{"formula": "tetragonal La5Si3", "sg": "I4/mcm, No. 140", "case": "(001) surface, alternative termination", "xc": "PBE", "surface energy σ [J/m2]": 0.8}
{"formula": "Ra2Pd2PtTl", "sg": "Cm", "case": "(10-3) surface", "xc": "r2SCAN", "surface energy σ [J/m2]": 0.6}
{"formula": "cubic Pd3Sr", "sg": "Pm-3m, No. 221", "case": "(100) surface", "xc": "PBE", "surface energy σ [J/m2]": 0.6}
{"formula": "hexagonal AlHfPt2", "sg": "P63/mmc, No. 194", "case": "(10-10) surface", "xc": "r²SCAN+rVV10", "surface energy σ [J/m2]": 2.4}
{"formula": "La2Ir3Al", "sg": "R-3m", "case": "(01-12) surface", "xc": "PBE", "surface energy σ [J/m2]": 1.2}
{"formula": "RhPb", "sg": "P6/mmm", "case": "(0001) surface", "xc": "PBE", "surface energy σ [J/m2]": 0.8}
{"formula": "tetragonal InAcGe", "sg": "I41md, No. 109", "case": "(101) surface", "xc": "r2SCAN", "surface energy σ [J/m2]": 0.7}
{"formula": "LuSi", "sg": "I41/amd", "case": "(001) surface", "xc": "PBE", "surface energy σ [J/m2]": 1.1}
{"formula": "tetragonal HgPtBa", "sg": "P4/nmm, No. 129", "case": "(111) surface", "xc": "r2SCAN", "surface energy σ [J/m2]": 0.5}
{"formula": "Sr2ZnSi2O7", "sg": "P-421m", "case": "(221) surface", "xc": "r2SCAN", "surface energy σ [J/m2]": 1.2}
{"formula": "CsCl-type MoTa", "case": "(111) surface", "xc": "r²SCAN+rVV10", "surface energy σ [J/m2]": 3.6}
{"formula": "orthorhombic MoCe2N3", "sg": "Immm, No. 71", "case": "(101) surface", "xc": "r²SCAN+rVV10", "surface energy σ [J/m2]": 1.9}
{"formula": "tetragonal AuCa", "sg": "I41/amd, No. 141", "case": "(001) surface", "xc": "PBE", "surface energy σ [J/m2]": 0.6}
{"formula": "YGeCl5", "sg": "P21/m", "case": "(012) surface", "xc": "r²SCAN+D4", "surface energy σ [J/m2]": 0.2}
{"formula": "La3Pd4", "sg": "R-3", "case": "(11-20) surface, another cut", "xc": "r²SCAN+rVV10", "surface energy σ [J/m2]": 1.2}
{"formula": "LuOCl", "sg": "R-3m", "case": "(0001) surface", "xc": "r²SCAN+rVV10", "surface energy σ [J/m2]": 0.1}
{"formula": "Ba2AuGa", "sg": "Amm2", "case": "(001) surface", "xc": "r2SCAN", "surface energy σ [J/m2]": 0.3}
{"formula": "cubic CdCu2Zr", "sg": "Fm-3m, No. 225", "case": "(110) surface", "xc": "PBE", "surface energy σ [J/m2]": 1.5}
{"formula": "cubic AlPtLi2", "sg": "F-43m, No. 216", "case": "(111) surface", "xc": "r²SCAN+rVV10", "surface energy σ [J/m2]": 1.0}
{"formula": "hexagonal Pt2Ba", "sg": "P6/mmm, No. 191", "case": "(10-11) surface", "xc": "r²SCAN+rVV10", "surface energy σ [J/m2]": 1.2}
{"formula": "Th4C3O", "sg": "Pm-3m", "case": "(100) surface", "xc": "PBE", "surface energy σ [J/m2]": 0.9}
{"formula": "beta-Mo2N", "case": "(001) surface", "xc": "r2SCAN", "surface energy σ [J/m2]": 2.0}
{"formula": "hexagonal Pd2Ba", "sg": "P6/mmm, No. 191", "case": "(10-11) surface", "xc": "PBE", "surface energy σ [J/m2]": 0.7}
{"formula": "B2 AgLa", "case": "(211) surface", "xc": "r2SCAN", "surface energy σ [J/m2]": 0.9}
{"formula": "orthorhombic Ba3PN", "sg": "Pnma, No. 62", "case": "(101) surface", "xc": "r²SCAN+rVV10", "surface energy σ [J/m2]": 0.7}
{"formula": "tetragonal ZnPt2", "sg": "I4/mmm, No. 139", "case": "(103) surface", "xc": "PBE", "surface energy σ [J/m2]": 1.3}
{"formula": "cubic Po", "sg": "Pm-3m, No. 221", "case": "(10-11) surface", "xc": "r²SCAN+rVV10", "surface energy σ [J/m2]": 0.3}
{"formula": "tetragonal Al2Pt5Zr", "sg": "P4/mmm, No. 123", "case": "(112) surface", "xc": "r2SCAN", "surface energy σ [J/m2]": 1.4}
{"formula": "tetragonal Tc2TbSi2", "sg": "I4/mmm, No. 139", "case": "(112) surface", "xc": "r2SCAN", "surface energy σ [J/m2]": 1.8}
{"formula": "hexagonal Pt2LaB", "sg": "P6222, No. 180", "case": "(10-11) surface", "xc": "r2SCAN", "surface energy σ [J/m2]": 1.4}
{"formula": "orthorhombic NaNO2", "sg": "Imm2, No. 44", "case": "(100) surface", "xc": "r²SCAN+rVV10", "surface energy σ [J/m2]": 0.3}
{"formula": "anosovite-type Ta3N5", "case": "(023) surface", "xc": "r²SCAN+rVV10", "surface energy σ [J/m2]": 1.5}